* hexagonal La2O3, chromium on the lanthanum site, minimum-energy configuration at every charge state: DFT-HSE06 (remark: the supercell may bias an open shell's anisotropy; not checked against measurements) defect level E(0/-1) − Ev, hydrostatic strain with ΔV/V₀ = -1.5% 3.023 eV, defect level E(0/-1) − Ev, hydrostatic strain with ΔV/V₀ = +1.5% 3.007 eV, Fermi level above EV at which the stable charge state changes between 0 and -1, with -2% biaxial strain in the (001) plane 3.391 eV, Fermi level above EV at which the stable charge state changes between 0 and -1, for the lowest-energy defect orientation at -1% strain under uniaxial stress along [100] 3.024 eV, Fermi level above EV at which the stable charge state changes between 0 and -1, for the lowest-energy defect orientation at +1% strain under uniaxial stress along [100] 2.942 eV
* c-BN, hydrogen interstitial adjacent to a hydrogen interstitial, minimum-energy configuration at every charge state: DFT-HSE06 (remark: the pair may not be bound; not checked against measurements) defect level E(+2/0) − Ev, hydrostatic strain with ΔV/V₀ = -1.5% 1.935 eV, defect level E(+2/0) − Ev, hydrostatic strain with ΔV/V₀ = +1.5% 1.959 eV, Ev-referenced +2/0 charge-state transition energy at -2% biaxial strain in the (001) plane, most favourable orientation 1.834 eV, Ev-referenced +2/0 charge-state transition energy at +2% biaxial strain in the (001) plane, most favourable orientation 1.811 eV, Fermi level above EV at which the stable charge state changes between +2 and 0, for the lowest-energy defect orientation at -1% strain under uniaxial stress along [110] 1.902 eV, Fermi level above EV at which the stable charge state changes between +2 and 0, for the lowest-energy defect orientation at +1% strain under uniaxial stress along [110] 1.911 eV
* ZnO, manganese on the zinc site, minimum-energy configuration at every charge state: DFT-HSE06 (remark: not checked against measurements) defect level E(+2/+1) − Ev, hydrostatic strain with ΔV/V₀ = -1.5% 0.145 eV, defect level E(+2/+1) − Ev, hydrostatic strain with ΔV/V₀ = +1.5% 0.241 eV, Fermi level above EV at which the stable charge state changes between +2 and +1, with -2% biaxial strain in the (001) plane 0.045 eV, Fermi level above EV at which the stable charge state changes between +2 and +1, with +2% biaxial strain in the (001) plane 0.274 eV, Fermi level above EV at which the stable charge state changes between +2 and +1, for the lowest-energy defect orientation at -1% strain under uniaxial stress along [100] 0.164 eV, Fermi level above EV at which the stable charge state changes between +2 and +1, for the lowest-energy defect orientation at +1% strain under uniaxial stress along [100] 0.195 eV
* monoclinic HfO2, tantalum on the hafnium site, minimum-energy configuration at every charge state: DFT-HSE06 (remark: the supercell may bias an open shell's anisotropy; not checked against measurements) defect level E(0/-1) − Ev, hydrostatic strain with ΔV/V₀ = -1.5% 5.241 eV, defect level E(0/-1) − Ev, hydrostatic strain with ΔV/V₀ = +1.5% 5.128 eV, Fermi level above EV at which the stable charge state changes between 0 and -1, with -2% biaxial strain in the (001) plane 5.349 eV, Fermi level above EV at which the stable charge state changes between 0 and -1, with +2% biaxial strain in the (001) plane 5.019 eV, thermodynamic transition level ε(0/-1) relative to the valence band maximum, uniaxial stress along [100] giving -1% strain 5.237 eV, thermodynamic transition level ε(0/-1) relative to the valence band maximum, uniaxial stress along [100] giving +1% strain 5.118 eV
* 3C-SiC, carbon self-interstitial, minimum-energy configuration at every charge state: DFT-HSE06 (remark: the spin is unsure; not checked against measurements) defect level E(+1/0) − Ev, hydrostatic strain with ΔV/V₀ = -1.5% 1.763 eV, defect level E(+1/0) − Ev, hydrostatic strain with ΔV/V₀ = +1.5% 1.707 eV, Ev-referenced +1/0 charge-state transition energy at -2% biaxial strain in the (001) plane, most favourable orientation 1.621 eV, Ev-referenced +1/0 charge-state transition energy at +2% biaxial strain in the (001) plane, most favourable orientation 1.657 eV, Fermi level above EV at which the stable charge state changes between +1 and 0, for the lowest-energy defect orientation at -1% strain under uniaxial stress along [110] 1.658 eV, Fermi level above EV at which the stable charge state changes between +1 and 0, for the lowest-energy defect orientation at +1% strain under uniaxial stress along [110] 1.713 eV
* AlAs, oxygen on the arsenic site adjacent to carbon on the arsenic site, minimum-energy configuration at every charge state: DFT-HSE06 (remark: the pair may not be bound; not checked against measurements) defect level E(0/-2) − Ev, hydrostatic strain with ΔV/V₀ = -1.5% 1.797 eV, defect level E(0/-2) − Ev, hydrostatic strain with ΔV/V₀ = +1.5% 1.828 eV, Ev-referenced 0/-2 charge-state transition energy at -2% biaxial strain in the (001) plane, most favourable orientation 1.612 eV, Ev-referenced 0/-2 charge-state transition energy at +2% biaxial strain in the (001) plane, most favourable orientation 1.692 eV, Fermi level above EV at which the stable charge state changes between 0 and -2, for the lowest-energy defect orientation at -1% strain under uniaxial stress along [110] 1.742 eV, Fermi level above EV at which the stable charge state changes between 0 and -2, for the lowest-energy defect orientation at +1% strain under uniaxial stress along [110] 1.790 eV
* rhombohedral LaAlO3 in R-3c, No. 167, oxygen vacancy, minimum-energy configuration at every charge state: DFT-HSE06 (remark: rough, as the host's stress is far from linear; the supercell may bias an open shell's anisotropy; not checked against measurements) defect level E(+2/+1) − Ev, hydrostatic strain with ΔV/V₀ = -1.5% 3.503 eV, defect level E(+2/+1) − Ev, hydrostatic strain with ΔV/V₀ = +1.5% 3.538 eV, Fermi level above EV at which the stable charge state changes between +2 and +1, with +2% biaxial strain in the (001) plane 3.463 eV, Fermi level above EV at which the stable charge state changes between +2 and +1, for the lowest-energy defect orientation at -1% strain under uniaxial stress along [100] 3.438 eV, Fermi level above EV at which the stable charge state changes between +2 and +1, for the lowest-energy defect orientation at +1% strain under uniaxial stress along [100] 3.481 eV
* beta-Si3N4, rhodium interstitial, minimum-energy configuration at every charge state: DFT-HSE06 (remark: the supercell may bias an open shell's anisotropy; not checked against measurements) defect level E(+1/0) − Ev, hydrostatic strain with ΔV/V₀ = -1.5% 3.124 eV, defect level E(+1/0) − Ev, hydrostatic strain with ΔV/V₀ = +1.5% 3.119 eV, Fermi level above EV at which the stable charge state changes between +1 and 0, with -2% biaxial strain in the (001) plane 3.056 eV, Fermi level above EV at which the stable charge state changes between +1 and 0, with +2% biaxial strain in the (001) plane 3.167 eV, Fermi level above EV at which the stable charge state changes between +1 and 0, for the lowest-energy defect orientation at +1% strain under uniaxial stress along [100] 3.090 eV
* m-ZrO2, gold on the zirconium site, minimum-energy configuration at every charge state: DFT-HSE06 (remark: the supercell may bias an open shell's anisotropy; not checked against measurements) defect level E(+2/+1) − Ev, hydrostatic strain with ΔV/V₀ = -1.5% 0.346 eV, defect level E(+2/+1) − Ev, hydrostatic strain with ΔV/V₀ = +1.5% 0.383 eV, Fermi level above EV at which the stable charge state changes between +2 and +1, with -2% biaxial strain in the (001) plane 0.372 eV, Fermi level above EV at which the stable charge state changes between +2 and +1, with +2% biaxial strain in the (001) plane 0.413 eV, thermodynamic transition level ε(+2/+1) relative to the valence band maximum, uniaxial stress along [100] giving -1% strain 0.390 eV, thermodynamic transition level ε(+2/+1) relative to the valence band maximum, uniaxial stress along [100] giving +1% strain 0.318 eV
* zincblende ZnS in F-43m, No. 216, zinc vacancy, minimum-energy configuration at every charge state: DFT-HSE06 (remark: not checked against measurements) defect level E(0/-2) − Ev, hydrostatic strain with ΔV/V₀ = -1.5% 0.959 eV, defect level E(0/-2) − Ev, hydrostatic strain with ΔV/V₀ = +1.5% 1.028 eV, Ev-referenced 0/-2 charge-state transition energy at -2% biaxial strain in the (001) plane, most favourable orientation 0.973 eV, Ev-referenced 0/-2 charge-state transition energy at +2% biaxial strain in the (001) plane, most favourable orientation 0.972 eV, Fermi level above EV at which the stable charge state changes between 0 and -2, for the lowest-energy defect orientation at -1% strain under uniaxial stress along [110] 0.974 eV, Fermi level above EV at which the stable charge state changes between 0 and -2, for the lowest-energy defect orientation at +1% strain under uniaxial stress along [110] 0.988 eV
* β-Ga2O3 in C2/m, N on O's site next to Ti on Ga's site, in its lowest form at each charge: DFT-HSE06 (remark: the pair may not be bound; the supercell may bias an open shell's anisotropy; not checked against measurements) defect level E(+1/0) − Ev, hydrostatic strain with ΔV/V₀ = -1.5% 1.742 eV, defect level E(+1/0) − Ev, hydrostatic strain with ΔV/V₀ = +1.5% 1.777 eV, Fermi level above EV at which the stable charge state changes between +1 and 0, with -2% biaxial strain in the (001) plane 1.693 eV, Fermi level above EV at which the stable charge state changes between +1 and 0, with +2% biaxial strain in the (001) plane 1.730 eV, thermodynamic transition level ε(+1/0) relative to the valence band maximum, uniaxial stress along [100] giving -1% strain 1.750 eV, thermodynamic transition level ε(+1/0) relative to the valence band maximum, uniaxial stress along [100] giving +1% strain 1.768 eV
* zincblende SiGe, mercury on the silicon site, ordered alloy, lowest-energy configuration for each charge state: DFT-HSE06 (remark: not checked against measurements) defect level E(-1/-2) − Ev, hydrostatic strain with ΔV/V₀ = -1.5% 0.636 eV, defect level E(-1/-2) − Ev, hydrostatic strain with ΔV/V₀ = +1.5% 0.628 eV, Ev-referenced -1/-2 charge-state transition energy at -2% biaxial strain in the (001) plane, most favourable orientation 0.608 eV, Ev-referenced -1/-2 charge-state transition energy at +2% biaxial strain in the (001) plane, most favourable orientation 0.538 eV, Fermi level above EV at which the stable charge state changes between -1 and -2, for the lowest-energy defect orientation at -1% strain under uniaxial stress along [110] 0.611 eV, Fermi level above EV at which the stable charge state changes between -1 and -2, for the lowest-energy defect orientation at +1% strain under uniaxial stress along [110] 0.614 eV
* AlN, aluminum-on-nitrogen antisite, minimum-energy configuration at every charge state: DFT-HSE06 (remark: not checked against measurements) defect level E(+1/0) − Ev, hydrostatic strain with ΔV/V₀ = -1.5% 3.595 eV, defect level E(+1/0) − Ev, hydrostatic strain with ΔV/V₀ = +1.5% 3.513 eV, Fermi level above EV at which the stable charge state changes between +1 and 0, with -2% biaxial strain in the (001) plane 3.583 eV, Fermi level above EV at which the stable charge state changes between +1 and 0, for the lowest-energy defect orientation at -1% strain under uniaxial stress along [100] 3.567 eV, Fermi level above EV at which the stable charge state changes between +1 and 0, for the lowest-energy defect orientation at +1% strain under uniaxial stress along [100] 3.537 eV
* Si, selenium substitutional, minimum-energy configuration at every charge state: DFT-HSE06 defect level E(+1/0) − Ev, hydrostatic strain with ΔV/V₀ = -1.5% 0.873 eV, defect level E(+1/0) − Ev, hydrostatic strain with ΔV/V₀ = +1.5% 0.896 eV, Fermi level above EV at which the stable charge state changes between +1 and 0, with -2% biaxial strain in the (001) plane 0.743 eV, Fermi level above EV at which the stable charge state changes between +1 and 0, with +2% biaxial strain in the (001) plane 0.706 eV, thermodynamic transition level ε(+1/0) relative to the valence band maximum, uniaxial stress along [110] giving -1% strain 0.802 eV, thermodynamic transition level ε(+1/0) relative to the valence band maximum, uniaxial stress along [110] giving +1% strain 0.844 eV
* alpha-quartz SiO2, palladium on the silicon site, minimum-energy configuration at every charge state: DFT-HSE06 (remark: the spin is unsure; the supercell may bias an open shell's anisotropy; not checked against measurements) defect level E(0/-1) − Ev, hydrostatic strain with ΔV/V₀ = -1.5% 2.745 eV, defect level E(0/-1) − Ev, hydrostatic strain with ΔV/V₀ = +1.5% 2.643 eV, Fermi level above EV at which the stable charge state changes between 0 and -1, with -2% biaxial strain in the (001) plane 2.920 eV, Fermi level above EV at which the stable charge state changes between 0 and -1, with +2% biaxial strain in the (001) plane 2.494 eV, Fermi level above EV at which the stable charge state changes between 0 and -1, for the lowest-energy defect orientation at -1% strain under uniaxial stress along [100] 2.755 eV, Fermi level above EV at which the stable charge state changes between 0 and -1, for the lowest-energy defect orientation at +1% strain under uniaxial stress along [100] 2.668 eV
* θ-Al2O3, magnesium on the aluminum site, minimum-energy configuration at every charge state: DFT-HSE06 (remark: the supercell may bias an open shell's anisotropy; not checked against measurements) defect level E(0/-1) − Ev, hydrostatic strain with ΔV/V₀ = -1.5% 0.561 eV, defect level E(0/-1) − Ev, hydrostatic strain with ΔV/V₀ = +1.5% 0.590 eV, Fermi level above EV at which the stable charge state changes between 0 and -1, with -2% biaxial strain in the (001) plane 0.552 eV, Fermi level above EV at which the stable charge state changes between 0 and -1, with +2% biaxial strain in the (001) plane 0.593 eV, thermodynamic transition level ε(0/-1) relative to the valence band maximum, uniaxial stress along [100] giving -1% strain 0.569 eV, thermodynamic transition level ε(0/-1) relative to the valence band maximum, uniaxial stress along [100] giving +1% strain 0.580 eV
* HfZrO4 in Pc, No. 7, hydrogen interstitial adjacent to aluminum on the zirconium site, ordered alloy, lowest-energy configuration for each charge state: DFT-HSE06 (remark: not checked against measurements) defect level E(0/-2) − Ev, hydrostatic strain with ΔV/V₀ = -1.5% 4.435 eV, defect level E(0/-2) − Ev, hydrostatic strain with ΔV/V₀ = +1.5% 4.392 eV, Fermi level above EV at which the stable charge state changes between 0 and -2, with -2% biaxial strain in the (001) plane 4.370 eV, Fermi level above EV at which the stable charge state changes between 0 and -2, with +2% biaxial strain in the (001) plane 4.397 eV, thermodynamic transition level ε(0/-2) relative to the valence band maximum, uniaxial stress along [100] giving -1% strain 4.376 eV, thermodynamic transition level ε(0/-2) relative to the valence band maximum, uniaxial stress along [100] giving +1% strain 4.444 eV
* c-In2O3, carbon on the oxygen site adjacent to carbon on the oxygen site, minimum-energy configuration at every charge state: DFT-HSE06 (remark: not checked against measurements) defect level E(+4/+2) − Ev, hydrostatic strain with ΔV/V₀ = -1.5% 1.445 eV, defect level E(+4/+2) − Ev, hydrostatic strain with ΔV/V₀ = +1.5% 1.632 eV, Ev-referenced +4/+2 charge-state transition energy at -2% biaxial strain in the (001) plane, most favourable orientation 1.285 eV, Ev-referenced +4/+2 charge-state transition energy at +2% biaxial strain in the (001) plane, most favourable orientation 1.575 eV, Fermi level above EV at which the stable charge state changes between +4 and +2, for the lowest-energy defect orientation at -1% strain under uniaxial stress along [110] 1.485 eV, Fermi level above EV at which the stable charge state changes between +4 and +2, for the lowest-energy defect orientation at +1% strain under uniaxial stress along [110] 1.556 eV
* MgO, phosphorus on the oxygen site, minimum-energy configuration at every charge state: DFT-HSE06 (remark: the supercell may bias an open shell's anisotropy; not checked against measurements) defect level E(+1/0) − Ev, hydrostatic strain with ΔV/V₀ = -1.5% 2.196 eV, defect level E(+1/0) − Ev, hydrostatic strain with ΔV/V₀ = +1.5% 2.135 eV, Ev-referenced +1/0 charge-state transition energy at -2% biaxial strain in the (001) plane, most favourable orientation 2.169 eV, Ev-referenced +1/0 charge-state transition energy at +2% biaxial strain in the (001) plane, most favourable orientation 2.084 eV, Fermi level above EV at which the stable charge state changes between +1 and 0, for the lowest-energy defect orientation at -1% strain under uniaxial stress along [110] 2.149 eV, Fermi level above EV at which the stable charge state changes between +1 and 0, for the lowest-energy defect orientation at +1% strain under uniaxial stress along [110] 2.109 eV
* bixbyite Y2O3, tin on the yttrium site, minimum-energy configuration at every charge state: DFT-HSE06 (remark: not checked against measurements) defect level E(+1/-1) − Ev, hydrostatic strain with ΔV/V₀ = -1.5% 4.153 eV, defect level E(+1/-1) − Ev, hydrostatic strain with ΔV/V₀ = +1.5% 3.932 eV, Ev-referenced +1/-1 charge-state transition energy at -2% biaxial strain in the (001) plane, most favourable orientation 4.150 eV, Ev-referenced +1/-1 charge-state transition energy at +2% biaxial strain in the (001) plane, most favourable orientation 3.821 eV, Fermi level above EV at which the stable charge state changes between +1 and -1, for the lowest-energy defect orientation at -1% strain under uniaxial stress along [110] 4.070 eV, Fermi level above EV at which the stable charge state changes between +1 and -1, for the lowest-energy defect orientation at +1% strain under uniaxial stress along [110] 4.006 eV
* CuAu-I ordered InGaAs2 in P-4m2, vacancy of Ga, an ordered alloy, in its lowest form at each charge: DFT-HSE06 (remark: the spin is unsure; not checked against measurements) defect level E(-1/-2) − Ev, hydrostatic strain with ΔV/V₀ = -1.5% 0.346 eV, defect level E(-1/-2) − Ev, hydrostatic strain with ΔV/V₀ = +1.5% 0.379 eV, Fermi level above EV at which the stable charge state changes between -1 and -2, with -2% biaxial strain in the (001) plane 0.233 eV, Fermi level above EV at which the stable charge state changes between -1 and -2, with +2% biaxial strain in the (001) plane 0.434 eV, CTL (-1/-2) from the valence band edge at -1% strain, uniaxial loading along [100] of the tetragonal unit cell, most favourable orientation 0.299 eV, CTL (-1/-2) from the valence band edge at +1% strain, uniaxial loading along [100] of the tetragonal unit cell, most favourable orientation 0.357 eV
* GaN, phosphorus on the nitrogen site, minimum-energy configuration at every charge state: DFT-HSE06 (remark: not checked against measurements) defect level E(+1/0) − Ev, hydrostatic strain with ΔV/V₀ = -1.5% 0.210 eV, defect level E(+1/0) − Ev, hydrostatic strain with ΔV/V₀ = +1.5% 0.210 eV, Fermi level above EV at which the stable charge state changes between +1 and 0, with -2% biaxial strain in the (001) plane 0.233 eV, Fermi level above EV at which the stable charge state changes between +1 and 0, with +2% biaxial strain in the (001) plane 0.073 eV, Fermi level above EV at which the stable charge state changes between +1 and 0, for the lowest-energy defect orientation at -1% strain under uniaxial stress along [100] 0.224 eV, Fermi level above EV at which the stable charge state changes between +1 and 0, for the lowest-energy defect orientation at +1% strain under uniaxial stress along [100] 0.208 eV
* hafnon (HfSiO4), hydrogen interstitial adjacent to fluorine on the oxygen site, minimum-energy configuration at every charge state: DFT-HSE06 (remark: the pair may not be bound; not checked against measurements) defect level E(+2/0) − Ev, hydrostatic strain with ΔV/V₀ = -1.5% 3.934 eV, defect level E(+2/0) − Ev, hydrostatic strain with ΔV/V₀ = +1.5% 3.961 eV, Fermi level above EV at which the stable charge state changes between +2 and 0, with -2% biaxial strain in the (001) plane 3.894 eV, Fermi level above EV at which the stable charge state changes between +2 and 0, with +2% biaxial strain in the (001) plane 3.988 eV, Fermi level above EV at which the stable charge state changes between +2 and 0, for the lowest-energy defect orientation at -1% strain under uniaxial stress along [100] 3.935 eV, Fermi level above EV at which the stable charge state changes between +2 and 0, for the lowest-energy defect orientation at +1% strain under uniaxial stress along [100] 3.958 eV
* C in Fd-3m, As on C's site next to a vacancy of C, in its lowest form at each charge: DFT-HSE06 defect level E(0/-1) − Ev, hydrostatic strain with ΔV/V₀ = -1.5% 1.336 eV, defect level E(0/-1) − Ev, hydrostatic strain with ΔV/V₀ = +1.5% 1.342 eV, Ev-referenced 0/-1 charge-state transition energy at -2% biaxial strain in the (001) plane, most favourable orientation 1.289 eV, Ev-referenced 0/-1 charge-state transition energy at +2% biaxial strain in the (001) plane, most favourable orientation 1.173 eV, Fermi level above EV at which the stable charge state changes between 0 and -1, for the lowest-energy defect orientation at -1% strain under uniaxial stress along [110] 1.277 eV, Fermi level above EV at which the stable charge state changes between 0 and -1, for the lowest-energy defect orientation at +1% strain under uniaxial stress along [110] 1.294 eV